DFT results

GaSc3O6 in R3, +1% biaxial strain in the (0001) plane / r²SCAN / reciprocal of the direction-averaged inverse hole effective mass 1.276 m₀ / total energy per atom referenced to zero strain 2.543 meV atom⁻¹ / average in-plane normal stress (+ tensile, − compressive) 3.849 GPa
Ni2ThGe2 in I4/mmm / AM05 / cell volume per atom 16 Å³/atom